compound & symmetry & case & method & remark & result & experiment \\
\hline
cubic SnZn$_{4}$SiO$_{8}$ & #216 & strained +3.6% in shear between [110] and [001] & DFT (PBEsol) & doubtful & reciprocal of the direction-averaged inverse hole effective mass 2.359 mₑ & - \\
hexagonal Ta$_{2}$SrBa$_{3}$O$_{9}$ & #194 & biaxially strained by -2.4% in the (10$\bar{1}$0) plane, cell otherwise fixed & DFT (r2SCAN) & - & reciprocal of the direction-averaged inverse hole effective mass 2.739 mₑ & - \\
tetragonal strontium tungsten oxide & #88 & at a pressure of 6 GPa & DFT (PBE) & - & reciprocal of the direction-averaged inverse hole effective mass 2.388 mₑ & - \\
cubic barium iron tantalate & #225 & - & r²SCAN+rVV10 & doubtful & reciprocal of the direction-averaged inverse hole effective mass 0.701 mₑ & - \\
monoclinic CDP & #11 & (001) plane strained biaxially by +1.5% & LAK & doubtful & reciprocal of the direction-averaged inverse hole effective mass 5.441 mₑ & - \\
tetragonal AlScY$_{2}$N$_{4}$ & #139 & - & mBJ & - & reciprocal of the direction-averaged inverse hole effective mass 0.425 mₑ & - \\
trigonal GaInN$_{2}$ & #156 & strained +2.4% in shear between [0001] and [1$\bar{1}$00] & PW91 & - & reciprocal of the direction-averaged inverse hole effective mass 0.166 mₑ & - \\
Al$_{4}$Se$_{3}$S & - & atomically thin sheet & DFT (PBEsol) & doubtful & reciprocal of the direction-averaged inverse hole effective mass 2.597 mₑ & - \\
SnSiO4 & Pc & -2% biaxial strain in the (001) plane & DFT (PBEsol) & doubtful & reciprocal of the direction-averaged inverse hole effective mass 8.117 mₑ & - \\
trigonal ZnPbSSe & #156 & in the PbCdSSe lattice & DFT (PBEsol) & - & reciprocal of the direction-averaged inverse hole effective mass 0.635 mₑ & - \\
ZrPN₃ & Amm2 & - & DFT (r2SCAN) & doubtful & reciprocal of the direction-averaged inverse hole effective mass 0.899 mₑ & - \\
tetragonal Zr$_{2}$TiHfO$_{8}$ & #121 & - & TASK & doubtful & reciprocal of the direction-averaged inverse hole effective mass 2.353 mₑ & - \\
alpha-GeTe & R3m & +0.75% biaxial strain in the (0001) plane & DFT (PBEsol) & - & reciprocal of the direction-averaged inverse hole effective mass 0.145 mₑ; strain-induced change in total energy 0.870 meV atom⁻¹; average in-plane stress (tensile positive) 0.727 GPa & GeTe (R3m): hole mass = 0.3 m_e (2e+20 carriers per cm³, density-of-states) \\
hexagonal lanthanum(III) oxide & #164 & - & rSCAN & doubtful & reciprocal of the direction-averaged inverse hole effective mass 1.563 mₑ & - \\
trigonal AgLiCl$_{2}$ & #156 & - & WC+SOC & doubtful & reciprocal of the direction-averaged inverse hole effective mass 3.312 mₑ & - \\
SrAl2HfO6 & I-42m & - & mBJ & - & reciprocal of the direction-averaged inverse hole effective mass 1.181 mₑ & - \\
orthorhombic yttrium oxytungstate & #64 & in the Bi$_{2}$WO$_{6}$ lattice & DFT (r2SCAN) & doubtful & reciprocal of the direction-averaged inverse hole effective mass 1.768 mₑ & - \\
trigonal InBN$_{2}$ & #156 & - & LAK & - & reciprocal of the direction-averaged inverse hole effective mass 0.413 mₑ & - \\
orthorhombic Hf$_{2}$PbBaO$_{6}$ & #38 & - & DFT (PBE) & doubtful & reciprocal of the direction-averaged inverse hole effective mass 1.664 mₑ & - \\
wurtzite GaN & P63mc & +1% biaxial strain in the (0001) plane & GLLB-SC & - & reciprocal of the direction-averaged inverse hole effective mass 0.427 mₑ & unstrained GaN (wurtzite, P63mc): hole mass = 0.8 m_e (approximate) \\
cubic perovskite cesium lead trifluoride & - & ε_[001] = -0.75%, uniaxial & DFT (PBEsol) & - & reciprocal of the direction-averaged inverse hole effective mass 0.314 mₑ; strain-induced change in total energy -0.190 meV atom⁻¹; axial stress under uniaxial loading (tensile positive) -0.789 GPa & - \\
Ge5STe4 & Cm & +1.2% biaxial strain in the (001) plane & DFT-LDA & - & reciprocal of the direction-averaged inverse hole effective mass 0.308 mₑ & - \\
orthorhombic lead scandium tantalum oxide & #38 & - & DFT (PBE) & - & reciprocal of the direction-averaged inverse hole effective mass 0.635 mₑ & - \\
rhombohedral Al$_{3}$ScO$_{6}$ & #148 & - & r²SCAN+D3(BJ) & doubtful & reciprocal of the direction-averaged inverse hole effective mass 1.363 mₑ & - \\